2H-aluminum nitride, substitutional technetium on the aluminum site, charge -1, spin 5/2, about C3v symmetry, nucleus: N with 4 Al at 1.89 to 1.90 Å, 3.16 Å from the atom with the most spin by r2SCAN on HSE06 geometries => C_Q(¹⁴N) -0.04 MHz, Voronoi spin population of the atom 0.033 electrons